Calculated properties

Formula; Symmetry; Case; Method; Remark; Result
the reaction RhCl(PF3)* → Rh(PF3)* + Cl* on Rh(100); -; -; rev-vdW-DF2; this method missed its lab check; activation barrier from the adsorbed reactant 0.09 eV
gaseous PMe2(OtBu); -; name: (tert-butoxy)dimethylphosphine; CCSD(T)//ωB97X-D3(BJ); not checked against measurements; "vertical ionization energy 8.36 eV; adiabatic ionization energy 7.55 eV"
amorphous mixed oxide of indium, gallium and zinc in the atomic proportions 1:3:6; -; "O atom (bonded to 3 Zn; 2.77 Å from the defect) at an O vacancy holding one H (charge -1; as H on metal; the missing O was bonded to 1 Ga and 3 Zn; nearest metals Zn at 1.5 Å, Ga at 1.7 Å, Zn at 2.0 Å, Zn at 2.3 Å and Ga at 3.5 Å)"; DFT-r2SCAN; "not checked against measurements; a learned potential made the glass; metals trap two of the electrons, and in HSE06 such forms are almost never as stable as charge +1; without the cell's charged background, about 0.2 eV higher per unit of positive charge; with the core hole its sign may differ"; "initial-state O 1s binding-energy shift (relative to its element's mean in the defect-free film) -0.67 eV; initial-state O 1s binding-energy shift (relative to the same atom without the defect) -0.07 eV"
PtAl; P2₁3; rearranged defect that replaces one Al with N; DFT-PBEsol; not checked against measurements; formation energy relative to that of interstitial N next to a vacancy of Al -0.34 eV
V_In centre in the near-interface region of Al₂O₃ on cation-terminated In₀.₅Ga₀.₅As(001); -; at a depth of 0.3 Å in In₀.₅Ga₀.₅As from interface 2 with Al₂O₃, bottom In₀.₅Ga₀.₅As(001) face with cation termination, site with bonds to 2 As and 3 O; DFT-r2SCAN; "one site in one model; one charge is only metastable; the defect moves or rebonds away from this site; includes a wider rearrangement of the stack; not converged with the cell's size; the same calculation in HSE06 missed its lab check"; transition level above valence band of In0.5Ga0.5As (+2/+1) -0.82 eV
AlMe2(OiPr) adsorbed on bare β-Ga2O3(010); -; coverage 0.73 per nm², reacted: split into AlC4H10O (on Ga and O) and CH3 (on Ga), 1 Al-C bond opened; rev-vdW-DF2//r2SCAN+rVV10; "not checked against measurements; counts from the monomer, though the vapour can be largely dimers; the surface is metastable, as it has a lower form; other products may be lower"; reactive adsorption energy from the gas (negative if exothermic) -5.85 eV
monoclinic HfO2; P21/c; C on O's site next to La on Hf's site, charge -2, spin 1/2, on the O site with 4 Hf at a mean 2.20 Å, about C1 symmetry, nucleus: Hf with 6 O at 2.09 to 2.26 Å and 1 C at 2.20 Å, 2.2 Å from the atom with the most spin; PBEsol on HSE06 geometries; -; net spin on the atom (in its Voronoi cell) 0.017 electrons
surface reaction HCl(a) → Cl(a) + H(a) over Si-terminated PtSi(011) (cell axes b < a < c) precovered by Pt at 7.6 per nm²; -; simulation cell of 1.58 nm² in the surface plane; r2SCAN+rVV10//rev-vdW-DF2; "the same calculation in rev-vdW-DF2 missed its lab check on clean surfaces' barriers; the layer has a lower arrangement that the search missed; the saddle has no imaginary mode on a rigid slab"; energy of the transition state relative to the gas-phase reactant -0.32 eV
perfect crystal of hcp Ru; -; loaded normal to the (101̄3) plane at 0 K, laterally constrained and unsheared, in its minimal cell (no slip allowed); RPBE; not checked against measurements; ideal tensile strength (the highest normal stress) 35.4 GPa
bare RuAl(110); -; ordered monolayer of the phosphonic acid C18H39O3P (R-PO(OH)2 → RPO3H* + ½ H2, R = octadecyl), 3.99 molecules per nm², 1 per cell; rev-vdW-DF2; r2SCAN+rVV10's magnetism here may be an artefact; "number of gauche bonds in the tails 0 per cell; mean number of bonds to the surface 2 per molecule; bond length from the molecule's O to the surface's Al 1.91 Å; bond length from the molecule's O to the surface's Ru 2.18 Å"
am-SiO₂ with 4.1 F per nm² of surface; -; "etch step (*O)SiF3 + F(g) → *O• + SiF4(g) (F• breaking the last Si-O back bond, from the Si side; once the site has reacted with 1 HF), site with one Si atom initially bonded to three F (1.56, 1.56, 1.57 Å) and one O (1.60 Å), 1.45 nm² surface cell"; r2SCAN+rVV10; "this method missed its lab check on barriers; one patch of a glass that a learned potential made; one site of one small amorphous model; semilocal DFT tends to lower or remove radicals' barriers; the surface is metastable, as it has a lower form"; "activation barrier (from the adsorbed state) 0.00 eV; transition-state energy (relative to the separated reactants) -0.29 eV; reverse barrier (from the adsorbed products) 0.71 eV; overall barrier (largest rise from any state to a later one, desorption included) 0.28 eV"
aqueous-phase HF attack that cleaves the Ti–O bond of the Ti-silicate model cluster Ti(OSiH₃)₂(OH)-OSiH₃; -; 1 M etchant, 3 more waters treated explicitly, bond from the metal to the incoming group forms first; ωB97M-V/C-PCM//B3LYP-D4; "this method missed its lab check; includes the metal's uptake of water; the metal may hold too few waters; forms with a further bridge, which can be much lower, were left out"; Gibbs energy of the product complex relative to the separated reactants (25 °C) -9.4 kJ/mol
rutile germanium dioxide; P4₂/mnm; point defect Alᵢ, charge state +3, free-carrier scattering neglected, defect concentration 1 × 10²⁰ cm⁻³, directionally averaged; r2SCAN + T-matrix and Boltzmann transport; "this method missed its lab check on dopants that give free carriers; the defect's scattering is probably a little low"; lattice thermal conductivity at 300 K (with only the defect's force-constant change, as if it had no mass) 31.2 W/(m K)
germanium (space group Fd-3m) substitutionally doped with vanadium to 6.8×10²⁰ atoms/cm³ (1.56 atomic percent); -; periodic charge-neutral doping, pristine r2SCAN lattice constants, SOC not included, using the L-valley conduction band edge; HSE06 on r2SCAN geometries; "not checked against measurements; unreliable, as the coarse k-mesh may polarize the carriers falsely"; "spin splitting of the valence band edge (minority minus majority) 0.195 eV; spin splitting of the conduction band edge (minority minus majority) 0.011 eV"
bare Ta(110); -; ordered monolayer of the phosphonic acid C12H11O3P (R-PO(OH)2 → RPO3H* + ½ H2, R = biphenyl-4-yl), 3.72 molecules per nm², 2 per cell; optB88-vdW on rev-vdW-DF2 geometries; "this kind of calculation missed its lab check; such changes were mostly too negative; noisy by about 0.05 eV"; change in work function on coating -2.31 eV
reaction H2* → 2 H* on Si-terminated IrSi(011) (axes b < a < c) precovered with 15.3 Si per nm²; -; simulation cell of 1.57 nm² in the surface plane; RPBE//rev-vdW-DF2; "the layer is metastable; the clean surface was searched harder than the layer; the clean surface's value is doubtful"; energy of the transition state less that on the clean surface, both relative to the gas 0.14 eV
wurtzite zinc oxide; P6₃mc; point defect Re_Zn, charge +3, spin 1, about C3v symmetry, nucleus: Zn with 4 O at 1.95 to 2.09 Å, 3.46 Å from the atom with the most spin, mean of 3 alike; r2SCAN on HSE06 geometries; -; "quadrupole coupling eQVzz/h of ⁶⁷Zn 16.6 MHz; net spin on the atom (in its Voronoi cell) 0.008 electrons"
hafnium diboride; P6/mmm; Cl interstitial migration, ∥ [001], fastest axis; r2SCAN + harmonic transition-state theory; "not checked against measurements; most of the impurity would be trapped at vacancies, so a measured diffusivity would be lower"; "log10 of the diffusivity in m²/s (100 °C) -20.8; log10 of the diffusivity in m²/s (400 °C) -14.3; log10 of the diffusivity in m²/s (800 °C) -11.2; activation energy of diffusion (Arrhenius slope at 400 °C) 1.09 eV; log10 of the diffusion prefactor D0 in m²/s (400 °C) -6.1"
an extra K atom in amorphous W2C; -; relaxed from the largest voids, mean over sites; RPBE on r2SCAN geometries; "not checked against measurements; a learned potential made the glass; an estimate, as the glass settled further at some sites"; solution energy (against bulk K) 5.51 eV
vapor-phase conversion of Ni(CH₂CHCH₂)₂ and GeH₄ into NiH(CH₂CHCH₂) and GeH₃CH₂CHCH₂ by exchange of ligands; -; -; r2SCAN-D4//ωB97X-D3(BJ); not checked against measurements; reaction enthalpy at 298 K 174.2 kJ/mol
amorphous mixed oxide of indium, gallium and zinc in the atomic proportions 1:1:4; -; "Zn atom (neighbours O at 2.00, 2.02 and 2.03 Å; H at 1.64 Å; nearest metal Zn at 2.86 Å; 1.64 Å from the defect) at interstitial H (charge -1; as H on metal; nearest metals Zn at 1.6 Å, Zn at 1.8 Å, Zn at 2.7 Å, Zn at 3.0 Å and Ga at 3.1 Å)"; DFT-r2SCAN; "such values missed their lab check; a learned potential made the glass; usually not the lowest form at this charge"; "quadrupole coupling C_Q of ⁶⁷Zn -18.2 MHz; field-gradient asymmetry η 0.33"
amorphous In-Zn oxide (In:Zn = 2:1); -; "Zn atom (bonded to 5 O; to 4 O without the defect; 2.84 Å from the defect) at interstitial H (charge -1; as a hydroxyl; nearest metals Zn at 2.4 Å, In at 2.5 Å, Zn at 2.8 Å, Zn at 2.8 Å and Zn at 2.9 Å)"; LAK on r2SCAN geometries; "such values missed their lab check; a learned potential made the glass; it may ionize in a larger cell; metals trap two of the electrons, and in HSE06 such forms are almost never as stable as charge +1; includes a lasting rearrangement of the glass"; quadrupole coupling C_Q of ⁶⁷Zn -9.8 MHz
gaseous WO(NH2)3Cl; -; -; ωB97X-D3(BJ); -; dipole moment 1.89 D
the aqueous cleavage of the Zr-N bond of Zr(OH)3-NHZr(OH)3 (a cluster model of the oxidised surface of a nitride of Zr) by water; -; 3 further explicit waters, in pure water, hydrolysis; ωB97M-V/SMD//B3LYP-D4; "this method missed its lab check; includes the metal's uptake of water; the metal may hold too few waters; forms with a further bridge, which can be much lower, were left out"; Gibbs energy of the reactant complex relative to the separated reactants (25 °C) -152.4 kJ/mol